Simulation summary

Q: What does rev-vdW-DF2 on r2SCAN+rVV10 geometries give for the reaction Si-CH3 + H2O → Si-OH + CH4 of one molecule with one Si-CH3 bond in hydrogenated amorphous silicon carbonitride (SiCN:H) with 39% H (modelled as Si36N22C28H54) (at one 1.87 Å bond picked for a low transition state, with the attacked Si bonded to 2 N and 2 C, and the leaving C to 3 H and 1 Si at angles of 109°, 110° and 114° to the bond) (remark: not checked against measurements; the glass is a bond-switching model)?
A: The energy of the molecular precursor state relative to the gas-phase molecule plus the empty glass is -0.52 eV.

Task: estimate the rev-vdW-DF2 on r2SCAN+rVV10 geometries result for the reaction Si-H + HF → Si-F + H2 of one molecule with one Si-H bond in hydrogenated amorphous silicon carbide (SiC:H) with 42% H (modelled as Si40C44H60) (at one 1.48 Å bond picked as typical, with the attacked Si bonded to 1 H and 3 C, and the leaving H to 1 Si) (remark: not checked against measurements; the glass is a bond-switching model).
Answer: energy of the molecular precursor state relative to the gas-phase molecule plus the empty glass -0.30 eV

Q: What does r2SCAN on r2SCAN+rVV10 geometries give for the reaction Si-O + NH3 → Si-NH2 + H-O of one molecule with one Si-O bond in amorphous SiOCN with 11% H (modelled as Si40O40N18C10H14) (at one 1.62 Å bond picked as typical, with the attacked Si bonded to 3 O and 1 N, and the leaving O to 2 Si at an angle of 120° to the bond) (remark: not checked against measurements; the glass is a bond-switching model)?
A: The energy of the molecular precursor state relative to the gas-phase molecule plus the empty glass is -0.39 eV.

Task: estimate the r2SCAN on r2SCAN+rVV10 geometries result for the reaction Si-O + HCl → Si-Cl + H-O of one molecule with one Si-O bond in organosilicate glass (SiCOH) with CH3/Si = 1 (Si22C22O33H66 model) (at one 1.64 Å bond picked for a low transition state, with the attacked Si bonded to O at 1.61, O at 1.64, O at 1.64 and C at 1.84 Å, and the leaving O to 2 Si at an angle of 127° to the bond) (remark: not checked against measurements; the glass is a bond-switching model).
Answer: energy of the molecular precursor state relative to the gas-phase molecule plus the empty glass -0.28 eV

Q: What does PBE0-D3(BJ) on r2SCAN+rVV10 geometries give for the reaction Si-O + CH3OH → Si-OCH3 + H-O of one molecule with one Si-O bond in organosilicate glass (SiCOH) with two methyl groups to three Si (modelled as Si27C18O45H54) (at one 1.62 Å bond picked as typical, with the attacked Si bonded to 3 O and 1 C, and the leaving O to 2 Si at an angle of 150° to the bond) (remark: not checked against measurements; the glass is a bond-switching model)?
A: The energy of the molecular precursor state relative to the gas-phase molecule plus the empty glass is -0.37 eV.

Task: estimate the r2SCAN on r2SCAN+rVV10 geometries result for the reaction Si-O + H2 → Si-H + H-O of one molecule with one Si-O bond in fluorosilicate glass (SiOF) with 7% F (modelled as Si36F8O68) (at one 1.62 Å bond picked as typical, with the attacked Si bonded to 4 O, and the leaving O to 2 Si at an angle of 142° to the bond) (remark: not checked against measurements; the glass is a bond-switching model).
Answer: energy of the molecular precursor state relative to the gas-phase molecule plus the empty glass -0.05 eV

Task: estimate the PBE0-D3(BJ) on r2SCAN+rVV10 geometries result for the reaction P=O + H2O → P(OH)-OH of one molecule with one P=O bond in phosphosilicate glass with one P to eight Si (modelled as Si32P4O74) (at one 1.45 Å bond picked for a low transition state, with the attacked P bonded to 4 O, and the double bond's O to 1 P) (remark: not checked against measurements; the glass is a bond-switching model).
Answer: energy of the molecular precursor state relative to the gas-phase molecule plus the empty glass -0.48 eV

Q: What does rev-vdW-DF2 on r2SCAN+rVV10 geometries give for the reaction Si-O + HF → Si-F + H-O of one molecule with one Si-O bond in amorphous Si2N2O (at one 1.63 Å bond picked for a low transition state, with the attacked Si bonded to 3 O and 1 N, and the leaving O to 2 Si at an angle of 120° to the bond) (remark: not checked against measurements; a learned potential made the glass)?
A: The energy of the molecular precursor state relative to the gas-phase molecule plus the empty glass is -0.53 eV.

Q: What does rev-vdW-DF2 on r2SCAN+rVV10 geometries give for the reaction Si-C + H2 → Si-H + H-C of one molecule with one Si-C bond in CH2-bridged OSG (SiCOH) with CH2 at 25% of the bridging sites (modeled as Si32C16O48H32) (at one 1.88 Å bond picked as typical, with the attacked Si bonded to 2 O and 2 C, and the leaving C to 2 H and 2 Si at angles of 107°, 108° and 118° to the bond) (remark: not checked against measurements; the glass is a bond-switching model)?
A: The energy of the molecular precursor state relative to the gas-phase molecule plus the empty glass is -0.10 eV.

Task: estimate the PBE0-D3(BJ) on r2SCAN+rVV10 geometries result for the reaction Si-O + NH3 → Si-NH2 + H-O of one molecule with one Si-O bond in glassy SiO2 (at one 1.63 Å bond picked for a low transition state, with the attacked Si bonded to 4 O, and the leaving O to 2 Si at an angle of 143° to the bond) (remark: not checked against measurements; a learned potential made the glass; other bonds change too).
Answer: energy of the molecular precursor state relative to the gas-phase molecule plus the empty glass -0.59 eV

Q: What does r2SCAN+rVV10 give for the reaction Si-O + H2O → Si-OH + H-O of one molecule with one Si-O bond in B- and P-doped silica glass with B:P:Si = 3:2:14 (simulated as Si28B6P4O75) (at one 1.62 Å bond picked for a low transition state, with the attacked Si bonded to 4 O, and the leaving O to 2 Si at an angle of 133° to the bond) (remark: not checked against measurements; the glass is a bond-switching model)?
A: The energy of the molecular precursor state relative to the gas-phase molecule plus the empty glass is -0.98 eV.